At the HSE06 on r2SCAN geometries level, an O atom (bonded to 3 In and 1 Ga; to 2 In and 1 Ga without the defect; 3.44 Å from the defect) at an O vacancy holding one H (charge -1; as H on metal; the missing O was bonded to 2 In and 1 Ga; nearest metals In at 1.8 Å, In at 2.1 Å, Ga at 2.1 Å, In at 3.7 Å and Ga at 3.7 Å) in amorphous oxide of In and Ga in the atomic ratio 1:1 (remark: such values missed their lab check; a learned potential made the glass; metals trap two of the electrons, and in HSE06 such forms are almost never as stable as charge +1) shows a C_Q(¹⁷O) of -2.12 MHz. According to r2SCAN with semicore states, an O atom (bonded to 3 In and 1 Zn at 1.95 to 2.23 Å) in amorphous In-Ga-Zn-O (In:Ga:Zn = 3:1:2) (defect-free, melt-quenched sample 5) (remark: such values missed their lab check; a learned potential made the glass) has a C_Q(¹⁷O) of -0.73 MHz. According to LAK on r2SCAN geometries, an O atom (bonded to 2 In, 1 Ga and 1 Zn; 3.49 Å from the defect) at interstitial H (charge +1; as a hydroxyl; nearest metals Ga at 2.4 Å, In at 2.6 Å, In at 2.8 Å, Zn at 2.9 Å and Ga at 3.1 Å) in non-crystalline InGaZnO4 formed by cooling at 270 kelvin per picosecond (remark: such values missed their lab check; a learned potential made the glass) has a C_Q(¹⁷O) of 2.84 MHz. At the LAK on r2SCAN geometries level, an O atom (bonded to 3 Ga; 2.76 Å from the defect) at interstitial H (charge -1; as H on metal; nearest metals Ga at 1.6 Å, Ga at 2.5 Å, In at 2.7 Å, Ga at 2.9 Å and Ga at 3.4 Å) in amorphous In-Ga-Zn-O (In:Ga:Zn = 1:4:1) (remark: such values missed their lab check; a learned potential made the glass; usually not the lowest form at this charge) shows a C_Q(¹⁷O) of 4.55 MHz. At the HSE06 on r2SCAN geometries level, an O atom (bonded to 2 In and 2 Zn; 2.75 Å from the defect) at interstitial H (charge -1; as a hydroxyl; nearest metals Zn at 2.5 Å, In at 2.6 Å, Ga at 2.6 Å, Zn at 2.6 Å and Zn at 2.7 Å) in amorphous In-Ga-Zn-O (In:Ga:Zn = 2:1:2) (remark: such values missed their lab check; a learned potential made the glass; it may ionize in a larger cell; metals trap two of the electrons, and in HSE06 such forms are almost never as stable as charge +1) shows a C_Q(¹⁷O) of 2.32 MHz. According to LAK on r2SCAN geometries, an O atom (bonded to 2 In and 2 Zn; 2.67 Å from the defect) at an O vacancy (charge 0; the missing O was bonded to 2 In and 1 Zn; nearest metals In at 1.7 Å, Zn at 1.8 Å, In at 1.9 Å, In at 3.3 Å and Zn at 3.3 Å) in amorphous In-Ga-Zn-O (In:Ga:Zn = 3:1:1) (remark: such values missed their lab check; a learned potential made the glass; it may ionize in a larger cell; includes a lasting rearrangement of the glass) has a C_Q(¹⁷O) of -2.36 MHz. According to LAK on r2SCAN geometries, an O atom (bonded to 1 In, 1 Ga and 2 Zn at 1.87 to 2.17 Å) in amorphous In-Ga-Zn oxide (In:Ga:Zn = 1:1:4) (defect-free, quenched sample 2) (remark: such values missed their lab check; a learned potential made the glass) has a C_Q(¹⁷O) of 2.16 MHz. At the HSE06 on r2SCAN geometries level, an O atom (bonded to 1 In and 3 Zn; 3.08 Å from the defect) at interstitial H (charge +1; as a hydroxyl; nearest metals Zn at 2.4 Å, Ga at 2.5 Å, In at 2.6 Å, In at 2.7 Å and In at 2.7 Å) in amorphous In-Ga-Zn-O (In:Ga:Zn = 2:1:1) (remark: such values missed their lab check; a learned potential made the glass) shows a C_Q(¹⁷O) of -3.02 MHz. According to LAK on r2SCAN geometries, an O atom (bonded to 1 In and 3 Zn at 1.95 to 2.11 Å) in amorphous In-Zn oxide (In:Zn = 1:1) (defect-free, quenched sample 4) (remark: such values missed their lab check; a learned potential made the glass) has a C_Q(¹⁷O) of -2.41 MHz. According to LAK on r2SCAN geometries, an O atom (bonded to 2 In and 1 Ga; 3.38 Å from the defect) at an O vacancy (charge 0; the missing O was bonded to 2 In and 1 Ga; nearest metals In at 1.7 Å, In at 1.8 Å, Ga at 2.4 Å, In at 3.0 Å and Ga at 3.4 Å) in amorphous In-Ga-Zn-O (In:Ga:Zn = 3:2:1) (remark: such values missed their lab check; a learned potential made the glass) has a C_Q(¹⁷O) of 2.78 MHz. At the r²SCAN level, an O atom (bonded to 1 In, 1 Ga and 2 Zn at 1.97 to 2.27 Å) in amorphous In-Ga-Zn oxide (In:Ga:Zn = 1:3:6) (defect-free, quenched sample 3) (remark: such values missed their lab check; a learned potential made the glass) shows a C_Q(¹⁷O) of 1.96 MHz and an asymmetry parameter η of the electric field gradient tensor of 0.73. At the r²SCAN level, an O atom (bonded to 3 In at 2.08 to 2.10 Å) in amorphous In2O3 (defect-free, quenched sample 4) (remark: such values missed their lab check; a learned potential made the glass) shows a C_Q(¹⁷O) of 4.34 MHz and an asymmetry parameter η of the electric field gradient tensor of 0.83. According to r²SCAN, an O atom (bonded to 2 In and 1 Zn; 3.10 Å from the defect) at an O vacancy holding one H (charge -1; as H on metal; the missing O was bonded to 1 Ga and 2 Zn; nearest metals Zn at 1.6 Å, Zn at 1.9 Å, Ga at 2.0 Å, Zn at 2.9 Å and Ga at 3.3 Å) in amorphous In-Ga-Zn-O (In:Ga:Zn = 1:1:2) (remark: such values missed their lab check; a learned potential made the glass; it may ionize in a larger cell; metals trap two of the electrons, and in HSE06 such forms are almost never as stable as charge +1) has a C_Q(¹⁷O) of 3.22 MHz and an asymmetry parameter η of the electric field gradient tensor of 0.50. At the r²SCAN level, an O atom (bonded to 3 In and 1 Ga; 3.27 Å from the defect) at interstitial H (charge -1; as H on metal; nearest metals In at 1.8 Å, In at 2.2 Å, Ga at 2.3 Å, In at 2.6 Å and Ga at 3.5 Å) in amorphous In-Ga oxide (In:Ga = 2:1) (remark: such values missed their lab check; a learned potential made the glass; usually not the lowest form at this charge) shows a C_Q(¹⁷O) of 2.26 MHz and an asymmetry parameter η of the electric field gradient tensor of 0.66. At the r²SCAN level, an O atom (bonded to 4 In; 2.82 Å from the defect) at an O vacancy holding one H (charge +1; as H on metal; the missing O was bonded to 2 In and 1 Ga; nearest metals Ga at 2.0 Å, In at 2.4 Å, In at 2.7 Å, In at 3.1 Å and In at 3.3 Å) in amorphous In-Ga-Zn-O (In:Ga:Zn = 10:1:1) (remark: such values missed their lab check; a learned potential made the glass) shows a C_Q(¹⁷O) of -2.74 MHz and an asymmetry parameter η of the electric field gradient tensor of 0.18. At the HSE06 on r2SCAN geometries level, an O atom (bonded to 3 In and 1 Zn; 2.90 Å from the defect) at interstitial H (charge -1; as H on metal; nearest metals Zn at 1.7 Å, Zn at 1.8 Å, In at 2.4 Å, In at 3.2 Å and Ga at 3.2 Å) in amorphous In-Ga-Zn-O (In:Ga:Zn = 4:2:3) (remark: such values missed their lab check; a learned potential made the glass; usually not the lowest form at this charge; includes a lasting rearrangement of the glass) shows a C_Q(¹⁷O) of -1.43 MHz. According to r²SCAN, an O atom (bonded to 4 In; to 3 In without the defect; 3.96 Å from the defect) at an O vacancy (charge 0; the missing O was bonded to 4 In; nearest metals In at 1.9 Å, In at 2.1 Å, In at 2.3 Å, In at 3.0 Å and Ga at 3.2 Å) in amorphous oxide of In and Ga in the atomic ratio 3:1 (remark: such values missed their lab check; a learned potential made the glass; it may ionize in a larger cell) has a C_Q(¹⁷O) of 3.32 MHz and an asymmetry parameter η of the electric field gradient tensor of 0.39. At the HSE06 on r2SCAN geometries level, an O atom (bonded to 2 In and 2 Zn; 3.41 Å from the defect) at interstitial H (charge -1; as H on metal; nearest metals Zn at 1.7 Å, In at 1.9 Å, Zn at 2.6 Å, Zn at 2.8 Å and Zn at 3.2 Å) in amorphous In-Zn oxide (In:Zn = 1:3) (remark: such values missed their lab check; a learned potential made the glass; usually not the lowest form at this charge) shows a C_Q(¹⁷O) of 2.28 MHz. According to LAK on r2SCAN geometries, an O atom (bonded to 3 In and 1 Zn at 2.04 to 2.24 Å) in amorphous oxide of In and Zn in the atomic ratio 2:1 (defect-free, melt-quenched sample 1) (remark: such values missed their lab check; a learned potential made the glass) has a C_Q(¹⁷O) of 2.64 MHz. At the HSE06 on r2SCAN geometries level, an O atom (bonded to 4 Zn; 3.73 Å from the defect) at interstitial H (charge +1; as a hydroxyl; nearest metals Zn at 2.4 Å, Zn at 2.5 Å, Zn at 2.5 Å, Zn at 2.6 Å and Zn at 2.7 Å) in amorphous oxide of In and Zn in the atomic ratio 1:5 (remark: such values missed their lab check; a learned potential made the glass; includes a lasting rearrangement of the glass) shows a C_Q(¹⁷O) of -2.37 MHz. At the HSE06 on r2SCAN geometries level, an O atom (bonded to 1 In and 2 Ga; 3.34 Å from the defect) at an O vacancy (charge +2; the missing O was bonded to 3 Ga; nearest metals Ga at 2.1 Å, Ga at 2.6 Å, Ga at 2.7 Å, Ga at 3.1 Å and Ga at 3.4 Å) in amorphous In-Ga oxide (In:Ga = 1:5) (remark: such values missed their lab check; a learned potential made the glass; includes a lasting rearrangement of the glass) shows a C_Q(¹⁷O) of 5.00 MHz. According to HSE06 on r2SCAN geometries, an O atom (bonded to 2 Ga and 1 Zn; 2.66 Å from the defect) at an O vacancy holding one H (charge +1; as H on metal; the missing O was bonded to 2 In, 1 Ga and 1 Zn; nearest metals In at 2.1 Å, In at 2.2 Å, Ga at 2.2 Å, Zn at 2.6 Å and Zn at 3.6 Å) in amorphous In-Ga-Zn-O (In:Ga:Zn = 1:3:2) (remark: such values missed their lab check; a learned potential made the glass) has a C_Q(¹⁷O) of -3.11 MHz. According to LAK on r2SCAN geometries, an O atom (bonded to 3 In and 1 Ga; 3.86 Å from the defect) at interstitial H (charge -1; as a hydroxyl; nearest metals Zn at 2.3 Å, Zn at 2.4 Å, Ga at 2.5 Å, In at 2.7 Å and In at 3.0 Å) in amorphous In-Ga-Zn-O (In:Ga:Zn = 1:2:1) (remark: such values missed their lab check; a learned potential made the glass; metals trap two of the electrons, and in HSE06 such forms are almost never as stable as charge +1) has a C_Q(¹⁷O) of 2.13 MHz. According to r²SCAN, an O atom (bonded to 1 In and 3 Zn; to 3 Zn without the defect; 3.54 Å from the defect) at an O vacancy holding one H (charge +1; as H on metal; the missing O was bonded to 2 In and 2 Zn; nearest metals Zn at 2.0 Å, In at 2.2 Å, Zn at 2.2 Å, In at 2.3 Å and Ga at 3.7 Å) in amorphous In-Ga-Zn-O (In:Ga:Zn = 5:1:6) (remark: such values missed their lab check; a learned potential made the glass) has a C_Q(¹⁷O) of -2.18 MHz and an asymmetry parameter η of the electric field gradient tensor of 0.87. According to HSE06 on r2SCAN geometries, an O atom (bonded to 4 In; 3.37 Å from the defect) at an O vacancy (charge 0; the missing O was bonded to 3 In and 1 Zn; nearest metals Zn at 1.9 Å, In at 2.0 Å, In at 2.1 Å, In at 2.3 Å and In at 3.7 Å) in amorphous In-Ga-Zn-O (In:Ga:Zn = 4:1:1) (remark: such values missed their lab check; a learned potential made the glass; it may ionize in a larger cell) has a C_Q(¹⁷O) of -3.25 MHz. According to r²SCAN, an O atom (bonded to 1 In and 3 Zn; 3.10 Å from the defect) at interstitial H (charge -1; as a hydroxyl; nearest metals Zn at 2.4 Å, In at 2.4 Å, In at 2.8 Å, Zn at 3.0 Å and In at 3.0 Å) in amorphous oxide of In and Zn in the atomic ratio 1:2 (remark: such values missed their lab check; a learned potential made the glass; it may ionize in a larger cell; metals trap two of the electrons, and in HSE06 such forms are almost never as stable as charge +1) has a C_Q(¹⁷O) of -3.54 MHz and an asymmetry parameter η of the electric field gradient tensor of 0.19.